compound & space group & system & functional & remark & result \\
\hline
Ca$_3$MgSn$_2$O$_8$ & C2/c & - & DFT-r2SCAN & - & incompressibility 116 GPa \\
SrGe$_7$N$_{10}$ & Pc & - & DFT-HSE06 & - & calculated VBM–CBM gap 3.8 eV \\
AsTe & Fm$\bar{3}$m & - & r2SCANh & - & calculated VBM–CBM gap 0.0 eV \\
Cs2HgSiTe4 & I-42m & (100) surface & r2SCAN+rVV10 & - & surface energy per unit area 0.3 J/m^2 \\
Ba$_5$In$_4$Bi$_5$ & P4nc & - & DFT-r2SCAN & - & shear elastic modulus 12 GPa; Young's modulus 32 GPa \\
Zn$_2$SiSe$_4$ & I$\bar{4}$2m & - & G0W0 with spin-orbit coupling & - & calculated VBM–CBM gap 3.6 eV \\
BiBO3 & P21/c & - & an optimally tuned hybrid with spin-orbit coupling & - & calculated VBM–CBM gap 4.7 eV \\
Cu$_8$Hg$_4$AuSi$_3$Te$_8$Se$_8$ & C2 & - & r2SCAN+rVV10 & - & average volume per atom 25 Å³ per atom \\
Cd$_2$Si$_2$Sb$_3$P & C2 & (30$\bar{1}$) slab & DFT-r2SCAN & - & surface energy per unit area 0.6 J/m^2 \\
Hf$_4$GaN$_2$ & Cmcm & - & r2SCAN, for its lowest face & - & surface energy γ 1.73 J/m^2; Φ 3.75 eV \\
Mn$_3$Ni$_{20}$P$_6$ & Fm$\bar{3}$m & - & DFT-r2SCAN & - & magnetic moment per atom 0.5 μ_B/atom \\
Cd$_3$ZnTe$_4$ & I$\bar{4}$2m & - & the study of doping limits (r2SCAN+rVV10, against HSE06's band edges) & - & CBM energy minus n-type Fermi-level pinning energy -0.08 eV; p-type doping limit relative to the valence band maximum -0.34 eV; min(n-type doping limit below CBM, p-type doping limit above VBM) -0.34 eV \\
Zr4Ti3 & P63/m & (30-31) surface & DFT-r2SCAN & - & surface energy per unit area 1.9 J/m^2 \\
BaCaSn2 & Cmcm & (010) surface & DFT-r2SCAN & - & surface energy per unit area 0.5 J/m^2 \\
MgZn$_4$O$_5$ & P3m1 & - & r2SCAN+rVV10 & - & electron density-of-states effective mass 0.28 m_0; hole DOS mass 2.80 m_0; minimum energy separation to the next conduction band for states near the CBM 0.39 eV; electron effective mass in the lightest direction 0.24 m_0; maximum directional electron effective mass 0.51 m_0; splitting between the spin-up and spin-down conduction band minima 0.00 eV \\
CaIn$_2$P$_2$ & P6$_3$/mmc & - & DFT-r2SCAN & - & ion-clamped dielectric constant (r²SCAN) 10.13 \\
Sb2TeS2 & R3m & - & r2SCAN+rVV10 & - & average volume per atom 27 Å³ per atom \\
Ca7GeRu16O48 & Cm & (111) surface & DFT-PBEsol & may be polar & surface energy per unit area 0.8 J/m^2 \\
Hf2GaC & P63/mmc & (0001) surface & DFT-r2SCAN & - & surface energy per unit area 2.2 J/m^2 \\
ZnBe3Te4 & I-42m & (102) surface, slab: large & the study of adsorption in HSE06 (starting from r2SCAN+rVV10's structures) & - & NH$_3$ adsorption energy (HSE06) -1.51 eV \\
NaNb$_2$O$_4$(AsO$_4$) & P2$_1$/c & - & G₀W₀@r2SCAN (with r2SCAN's spin-orbit coupling added) & - & calculated G0W0+SOC direct band gap 4.94 eV; calculated difference between the direct and fundamental band gaps (G0W0+SOC) 0.02 eV \\
HgGa$_4$Sb$_4$Te & Pmn2$_1$ & (010) slab & r2SCAN+rVV10 & - & ionisation potential from a semi-local functional 4.60 eV; electron affinity (semilocal DFT) 4.17 eV \\
Y$_5$Pb$_3$ & P6$_3$/mcm & - & r2SCAN+rVV10 & the magnetic order is undecided & magnetic moment per atom 0.0 μ_B/atom \\
KCuTe$_2$ & P4/nmm & - & r2SCAN+rVV10 & - & crystal density 5.19 g/cm3; ΔE vs. competing phases 12 meV per atom; cohesive energy per atom 3.08 eV/atom; electronic density of states at the Fermi level N(E$_F$) 0.42 per eV per atom \\